Simulation summary

reaction AlH3(N(CH3)3)* → AlH3* + N(CH3)3* on Al-terminated θ-CuAl2(001) precovered with 1.1 dmap per nm², 1.83 nm² cell, dmap: 1-dimethylamino-2-propoxide by rev-vdW-DF2 (remark: this method missed its lab check on clean surfaces' barriers; the surface itself rearranges; no saddle was found on the path; the clean surface's cell may differ in width) => shift in the gas-referenced energy maximum of the proposed path relative to the clean surface -0.06 eV